Simulation summary

(100)-oriented ZnBeO2 surface (Pna2_1) by the study of adsorption in HSE06+D4 (starting from r2SCAN's structures) → hydrogen adsorption energy E_ads at the HSE06-D4 level 0.541 eV
(010)-oriented SrNb2O4 surface (Pbcm) by the study of adsorption in HSE06+D4 (starting from r2SCAN's structures) (remark: at this coverage) → hydrogen adsorption energy E_ads at the HSE06-D4 level 0.29 eV
(10-17)-oriented PtCu6 surface (R-3m) by the study of adsorption in HSE06+D4 (starting from r2SCAN's structures) → hydrogen adsorption energy E_ads at the HSE06-D4 level -0.50 eV, HSE06-D4 adsorption energy of CO -1.89 eV, E_ads(H) − E_ads(CO) (HSE06+D4) 1.38 eV
(001)-oriented Sc4ZrNi2Bi surface (I4/mcm) by the study of adsorption in HSE06+D4 (starting from r2SCAN's structures) → hydrogen adsorption energy E_ads at the HSE06-D4 level -1.09 eV, HSE06-D4 adsorption energy of CO -4.02 eV, E_ads(H) − E_ads(CO) (HSE06+D4) 2.92 eV
(100)-oriented CsSrAsTe3 surface (P2_1/c) by the study of adsorption in HSE06+D4 (starting from r2SCAN+rVV10's structures) (remark: at this coverage) → hydrogen adsorption energy E_ads at the HSE06-D4 level 0.89 eV
DyRhBi (P-62m), (11-21) surface by the study of adsorption in HSE06+D4 (starting from r2SCAN's structures) → hydrogen adsorption energy E_ads at the HSE06-D4 level -0.72 eV
(102)-oriented ordered Mg0.25Zn0.75S surface (I-42m), slab: large by the study of adsorption in HSE06+D4 (starting from r2SCAN's structures) → hydrogen adsorption energy E_ads at the HSE06-D4 level 1.91 eV